First-principles data

rVV10 run on monoclinic S1 Se7 Sn3 Ti1 (space group Pm), tellurium substitutional on selenium (TeSe) (site 3 of 7), on 1 of 14 sublattice sites finished: near-Fermi-level density of states (DOS, window half-width ≈ 0.4 eV) = 0.398 states/eV per atom
r2SCAN meta-GGA run on tetragonal Fe-Ni-W compound FeNi5W2 (space group I4/mmm) finished: near-Fermi-level density of states (DOS, window half-width ≈ 0.4 eV) = 1.122 states/eV per atom, G_VRH = 90.49 GPa, polycrystalline Young's modulus (Hill) = 244.6 GPa, highest Γ-point phonon frequency of the simulation cell = 256.9 1/cm, VRH Poisson's ratio = 0.351, longitudinal sound speed in the polycrystalline material = 5.552 km s⁻¹
HSE06 hybrid DFT run on tetragonal Rh-Pt compound RhPt8 (space group I4/mmm), silver substitutional on platinum (AgPt) (next to 11 Pt and 1 Rh), on 1 of 24 sublattice sites (remark: doubtful: the average over energy may be far from the value at the Fermi level itself, and can even change the other way) finished: near-Fermi-level density of states (DOS, window half-width ≈ 0.4 eV) = 1.136 states/eV per atom
HSE06 hybrid DFT run on orthorhombic ZrNiSi2 (zirconium nickel silicide) (space group Cmcm), cobalt substitutional on nickel (CoNi), on 1 of 8 sublattice sites finished: near-Fermi-level density of states (DOS, window half-width ≈ 0.4 eV) = 0.181 states/eV per atom
r²SCAN+SOC run on MnFeB8 (space group P2/m) finished: near-Fermi-level density of states (DOS, window half-width ≈ 0.4 eV) = 0.208 states/eV per atom, largest atomic spin magnetic moment = 0.724 μ_B, maximum absolute local orbital moment = 0.001 μ_B, energy relative to the composition-weighted average of MnB4 and FeB4 in their Pnnm forms = -3.239 meV atom⁻¹
HISS run on Hf3CoGe2 (space group Pnma) finished: near-Fermi-level density of states (DOS, window half-width ≈ 0.4 eV) = 0.384 states/eV per atom
r2SCAN meta-GGA run on Ag3Al5 (space group P-4m2), Pd substituting for Ag (next to 4 Ag and 8 Al), 1 in 12 finished: near-Fermi-level density of states (DOS, window half-width ≈ 0.4 eV) = 0.348 states/eV per atom
r²SCAN+D3(BJ)-ATM run on monoclinic Pd-Cu-Sn compound Pd4Cu3Sn2 (space group C2/m), neutral antisite tin on the copper sublattice (SnCu) (next to 8 Pd and 4 Sn), 36-atom supercell finished: near-Fermi-level density of states (DOS, window half-width ≈ 0.4 eV) = 0.340 states/eV per atom
r2SCAN meta-GGA run on tetragonal Mg-Ag-Cu compound MgAg2Cu (space group I-4m2), neutral magnesium monovacancy (VMg), 36-atom supercell finished: near-Fermi-level density of states (DOS, window half-width ≈ 0.4 eV) = 0.287 states/eV per atom
SOGGA run on monoclinic As3 S2 Te1 Y6 (space group C2/m), neutral arsenic monovacancy (VAs) (site 2 of 2), 36-atom supercell finished: near-Fermi-level density of states (DOS, window half-width ≈ 0.4 eV) = 0.379 states/eV per atom
DFT (PBEsol) run on AgAuSn8 (space group C222) finished: near-Fermi-level density of states (DOS, window half-width ≈ 0.4 eV) = 0.417 states/eV per atom, energy relative to the composition-weighted average of AuSn4 and AgSn4 in their Ccce forms = -0.163 meV atom⁻¹
HSE12s run on trigonal Mg-Sc-Ga compound MgScGa (space group P31m) finished: near-Fermi-level density of states (DOS, window half-width ≈ 0.4 eV) = 0.258 states/eV per atom
DFT (PBEsol) run on rock-salt indium monoarsenide, silicon substitutional on arsenic (SiAs), dopant: Si, 3.7% finished: near-Fermi-level density of states (DOS, window half-width ≈ 0.4 eV) = 0.538 states/eV per atom
DFT (PBEsol) run on tetragonal B6 Ca2 N11 P1 Sr8 (space group P4mm) finished: near-Fermi-level density of states (DOS, window half-width ≈ 0.4 eV) = 0.286 states/eV per atom
DFT (PBEsol) run on monoclinic MgIrP (magnesium iridium phosphide) (space group P2_1/c) finished: near-Fermi-level density of states (DOS, window half-width ≈ 0.4 eV) = 0.220 states/eV per atom
HSE06 hybrid DFT run on hexagonal Ta-Mo-Rh-Co compound TaMoRh3Co3 (space group P-6m2) finished: near-Fermi-level density of states (DOS, window half-width ≈ 0.4 eV) = 0.341 states/eV per atom, spin polarization P close to the Fermi level = -16.26 %, largest atomic spin magnetic moment = 1.937 μ_B
DFT (PBEsol) run on L12 titanium trialuminide, cadmium substitutional on titanium (CdTi), dopant: Cd, 25% finished: near-Fermi-level density of states (DOS, window half-width ≈ 0.4 eV) = 0.474 states/eV per atom
BEEF-vdW run on orthorhombic Zr3ZnN (zirconium zinc nitride) (space group Cmcm), neutral zirconium monovacancy (VZr) (14-fold site), 30-atom supercell finished: near-Fermi-level density of states (DOS, window half-width ≈ 0.4 eV) = 0.724 states/eV per atom
r²SCAN-L run on monoclinic TiCoNi2Si2 (titanium cobalt nickel silicide) (space group P2_1/m), neutral nickel monovacancy (VNi) (4-fold site), 24-atom supercell finished: near-Fermi-level density of states (DOS, window half-width ≈ 0.4 eV) = 0.695 states/eV per atom
SOGGA11 run on Mn5Si3-type Zr5Si3 (space group P63/mcm), Cd substituting for Zr (15-fold site), 1 in 20 finished: near-Fermi-level density of states (DOS, window half-width ≈ 0.4 eV) = 0.545 states/eV per atom
DFT (PBEsol) run on La5Ir2Sn (space group Fmmm), Al substituting for Sn, 1 in 4 finished: near-Fermi-level density of states (DOS, window half-width ≈ 0.4 eV) = 0.954 states/eV per atom
r²SCAN+SOC run on tetragonal Ti-Au-In compound TiAuIn2 (space group P4/mmm) finished: near-Fermi-level density of states (DOS, window half-width ≈ 0.4 eV) = 0.528 states/eV per atom
DFT (PBEsol) run on TaCuAl2 (space group P4/mmm), neutral Al-on-Cu antisite, 32-atom cell finished: near-Fermi-level density of states (DOS, window half-width ≈ 0.4 eV) = 0.306 states/eV per atom
DFT (PBEsol) run on orthorhombic Co-Ni compound Co3Ni5 (space group Pmm2), neutral antisite cobalt on the nickel sublattice (CoNi) (site 5 of 5), 32-atom supercell finished: near-Fermi-level density of states (DOS, window half-width ≈ 0.4 eV) = 1.187 states/eV per atom, spin polarization P close to the Fermi level = -64.24 %, net μ_spin per cell = 33.49 μ_B, largest atomic spin magnetic moment = 1.705 μ_B
HSE06 hybrid DFT run on orthorhombic Au-Ag-Sn compound Au2Ag7Sn3 (space group Amm2) (remark: doubtful) finished: near-Fermi-level density of states (DOS, window half-width ≈ 0.4 eV) = 0.275 states/eV per atom
r2SCAN meta-GGA run on hexagonal As1 Sc2 Te1 (space group P6_3/mmc) finished: near-Fermi-level density of states (DOS, window half-width ≈ 0.4 eV) = 0.465 states/eV per atom
DFT (PBEsol) run on C15 ScIr2 (space group Fd-3m), Mg substituting for Sc, 1 in 8 finished: near-Fermi-level density of states (DOS, window half-width ≈ 0.4 eV) = 0.777 states/eV per atom
r²SCAN+rVV10 run on hexagonal Mg-Ni-In compound Mg2Ni3In3 (space group P6_3/mcm), neutral hydrogen interstitial (H_i), 32-atom supercell finished: near-Fermi-level density of states (DOS, window half-width ≈ 0.4 eV) = 0.325 states/eV per atom
r²SCAN+D3(BJ)-ATM run on orthorhombic HfTa3C4 (hafnium tantalum carbide) (space group Cmmm), neutral oxygen interstitial (O_i), 32-atom supercell finished: near-Fermi-level density of states (DOS, window half-width ≈ 0.4 eV) = 0.258 states/eV per atom
DFT (PBEsol) run on A15 Nb3Te, selenium substitutional on tellurium (SeTe), dopant: Se, 25% finished: near-Fermi-level density of states (DOS, window half-width ≈ 0.4 eV) = 0.549 states/eV per atom
DFT (PBEsol) run on rhombohedral Mg-Ag-Al compound Mg3Ag4Al (space group R-3m) finished: near-Fermi-level density of states (DOS, window half-width ≈ 0.4 eV) = 0.263 states/eV per atom
HSE06 hybrid DFT run on tetragonal Rh-Cu compound Rh3Cu (space group I4/mmm), silver substitutional on copper (AgCu), dopant: Ag, 25% finished: near-Fermi-level density of states (DOS, window half-width ≈ 0.4 eV) = 0.936 states/eV per atom